At the r2SCAN meta-GGA level, Ti substituting for Sc in ScInAlN3 (P-3m1) (1 in 8) shows a total spin moment ms of the cell of 0.934 μ_B and a largest atomic spin magnetic moment of 0.497 μ_B.
At the GGA-PBE level, a copper substitutional on nickel (site 2 of 2) in Ni₃Cs₂P₂I₂ (Fmm2) (16.7% Cu doping) shows a total spin moment ms of the cell of 0.973 μ_B and a largest atomic spin magnetic moment of 0.130 μ_B.
According to GGA-PBEsol, a neutral Ca vacancy in CaMgO4 (P21/c) (24-atom cell) has a total spin moment ms of the cell of 1.997 μ_B and a largest atomic spin magnetic moment of 0.172 μ_B.
According to HSE03, a germanium substitutional on phosphorus in In₂PN (P4̄m2) (sublattice concentration 1/8) (remark: doubtful) has a total spin moment ms of the cell of 0.250 μ_B and a largest atomic spin magnetic moment of 0.044 μ_B.
According to mBJ, a neutral aluminum-site vacancy in AlInN₂ (I4̄2d) (32-atom supercell) has a total spin moment ms of the cell of 3 μ_B and a largest atomic spin magnetic moment of 0.536 μ_B.
According to GGA-PBEsol, a neutral Si interstitial in SnSi5C6 (P3m1) (48-atom cell) (remark: doubtful: the moment doesn't fit the electron count, so bands are partly filled on this k-mesh) has a total spin moment ms of the cell of 0.625 μ_B and a largest atomic spin magnetic moment of 0.145 μ_B.
According to GGA-PBEsol, a tungsten substitutional on vanadium in VTaO₅ (Pnma) (sublattice concentration 1/4) (remark: doubtful) has a total spin moment ms of the cell of 0.493 μ_B and a largest atomic spin magnetic moment of 0.153 μ_B.
According to GGA-PBE, a neutral antimony-site vacancy (site 2 of 6) in AlInSb₂ (Cm) (36-atom supercell) (remark: doubtful) has a total spin moment ms of the cell of 0.210 μ_B and a largest atomic spin magnetic moment of 0.012 μ_B.
According to DFT-LDA, a neutral arsenic-site vacancy in Ga₃InP₃As (P3m1) (32-atom supercell) (remark: doubtful) has a total spin moment ms of the cell of 0.000 μ_B and a largest atomic spin magnetic moment of 0.000 μ_B.
At the optB88-vdW level, a manganese substitutional on cadmium in cadmium monosulfide (I4̄m2) (12.5% Mn doping, +2% biaxial strain in the (001) plane) shows a total spin moment ms of the cell of 5 μ_B and a largest atomic spin magnetic moment of 4.523 μ_B.
According to GGA-PBEsol, an aluminum substitutional on tin in SnTiCd₂O₆ (R3) (sublattice concentration 1/4) (remark: doubtful: the moment doesn't fit the electron count, so bands are partly filled on this k-mesh) has a total spin moment ms of the cell of 0.829 μ_B and a largest atomic spin magnetic moment of 0.072 μ_B.
According to DFT-LDA, a neutral silicon-site vacancy in SnGeSi₂O₈ (Cmmm) (24-atom supercell) (remark: doubtful: the moment doesn't fit the electron count, so bands are partly filled on this k-mesh) has a total spin moment ms of the cell of 3.767 μ_B and a largest atomic spin magnetic moment of 0.357 μ_B.
According to GGA-PBE, a neutral sulfur-site vacancy (site 4 of 4) in NbW₂VS₈ (Pmm2) (24-atom supercell) (remark: doubtful) has a total spin moment ms of the cell of 0.000 μ_B.
At the GGA-PBE level, Al substituting for Si in 2H-SiC (P63mc) (under -0.5% of biaxial strain in the (0001) plane, 12.5% Al) (remark: doubtful) shows a total spin moment ms of the cell of 0.256 μ_B and a largest atomic spin magnetic moment of 0.039 μ_B.
According to GGA-PBEsol, a chlorine substitutional on oxygen (site 2 of 2) in trinickel tellurate (R3) (sublattice concentration 1/24) (remark: not the ground state) has a total spin moment ms of the cell of 23.07 μ_B and a largest atomic spin magnetic moment of 1.552 μ_B.
At the r2SCAN meta-GGA level, a neutral nitrogen-site vacancy (next to 1 Al, 1 Ga and 2 Sc) in Al₂GaScN₄ (Pm) ((010) biaxial strain ε = +3% (a {11-20} plane of the underlying hexagonal structure), 32 atoms per cell) shows a total spin moment ms of the cell of 1 μ_B and a largest atomic spin magnetic moment of 0.153 μ_B.
At the PBEsol+U level, a titanium substitutional on scandium (site 2 of 2) in AlInSc₂O₆ (R3) (sublattice concentration 1/8) shows a total spin moment ms of the cell of 0.999 μ_B and a largest atomic spin magnetic moment of 0.890 μ_B.
At the GGA-PBE level, C substituting for N (site 4 of 4) in GaAl3N4 (P3m1) (under +3% of biaxial strain in the (0001) plane, 25% C) (remark: doubtful) shows a total spin moment ms of the cell of 0.221 μ_B and a largest atomic spin magnetic moment of 0.100 μ_B.
According to PW91, a neutral Cs vacancy (site 2 of 3) in Cs5Cl3Br2 (Cmmm) (30-atom cell) (remark: doubtful: the moment doesn't fit the electron count, so bands are partly filled on this k-mesh) has a total spin moment ms of the cell of 0.538 μ_B and a largest atomic spin magnetic moment of 0.111 μ_B.
At the SCAN level, a chlorine substitutional on oxygen in t-zirconium(IV) oxide (sublattice concentration 1/16) shows a total spin moment ms of the cell of 1 μ_B and a largest atomic spin magnetic moment of 0.342 μ_B.
At the r2SCAN meta-GGA level, a titanium substitutional on lanthanum in lanthanum oxyselenide (P3̄m1) (sublattice concentration 1/12) (remark: doubtful) shows a total spin moment ms of the cell of 0.695 μ_B and a largest atomic spin magnetic moment of 0.366 μ_B.
At the GGA-PBEsol level, a neutral iron-site vacancy in Fe₂Li₂CS (P4mm) (24-atom supercell) shows a total spin moment ms of the cell of 1.151 μ_B and a largest atomic spin magnetic moment of 0.303 μ_B.
According to PBE+D3, a carbon substitutional on nitrogen (next to 4 Ge) in Ge₅SiN₈ (R3̄m) (sublattice concentration 1/16) (remark: doubtful) has a total spin moment ms of the cell of 0.115 μ_B and a largest atomic spin magnetic moment of 0.020 μ_B.
According to vdW-DF-C09, a gallium substitutional on silicon in ringwoodite (dimagnesium silicate) (12.5% Ga doping) has a total spin moment ms of the cell of 1 μ_B and a largest atomic spin magnetic moment of 0.095 μ_B.